Calculated properties

C12H12N2Te2 (No. 2), pressure: 4 GPa by r2SCAN+D3(BJ) -> unit-cell parameter a 6.386 Å, lattice parameter b 6.889 Å, cell parameter along the c axis 7.263 Å, theoretical density 2.783 g/cm3, mean nearest-neighbour distance 1.213 Å, shortest C–X distance (X in the first shell) 1.077 Å
Au4Co3IrTe8 (R-3m) by GGA-PBEsol -> volume per atom 24.4 Å³ per atom
PtZn3 (No. 139) by r²SCAN -> formation energy from the elements -0.44 eV atom⁻¹
Ga3InSe2Te2 (No. 8) by PET-OMat-S+D3(BJ) (machine-learned potential) -> lowest ω_opt(Γ) (< 0 if imaginary) 36.75 1/cm
AgCu3Zn4 (No. 123), -1.5% axial strain in the [001] direction by GGA-PBEsol (remark: doubtful: the k-mesh, or the interpolation on it, may be too coarse) -> strain energy 0.512 meV atom⁻¹, uniaxial tensile stress (negative in compression) -0.966 GPa
GeLaOZn2 (No. 63), constrained to the LaZn2GeC lattice by r²SCAN -> DOS within ~0.2 eV of E_F 0.439 states/eV per atom
AuPd6Pt (No. 123) by r²SCAN -> DOS within ~0.2 eV of E_F 1.794 states/eV per atom
NiCu6 (R-3) by optB88-vdW (remark: doubtful: it includes the strain energy of another functional's geometry) -> formation energy from the elements 0.01 eV atom⁻¹
B3Cr5 (No. 140), (001)-plane biaxial strain: -0.75% by LDA -> DOS within ~0.4 eV of E_F 0.809 states/eV per atom
CoGePtSi3 (No. 160) by r2SCAN-L -> formation energy from the elements -0.27 eV atom⁻¹
Cd2S3Se2Zn3 (No. 160) by GGA-PBEsol -> electron band mass 0.11 m_0
InLi2MnSe4 (No. 10) by PET-OMat-S (machine-learned potential) -> lowest ω_opt(Γ) (< 0 if imaginary) -60.87 1/cm
NaFe2BiO6 (R3), spins alternating (0001) planes by LDA -> largest local magnetic moment (spin contribution) 3.429 μB
Cu3Ir2Mo3 (No. 155) by MACE-MPA-0 (machine-learned potential) -> formation energy from the elements 0.12 eV atom⁻¹
Ti3Ag3Ir2 (R-3m) by HSE12s -> DOS within ~0.2 eV of E_F 0.602 states/eV per atom
Al5MnPt4 (No. 123) by BEEF-vdW (remark: doubtful: it includes the strain energy of another functional's geometry) -> formation energy from the elements -0.76 eV atom⁻¹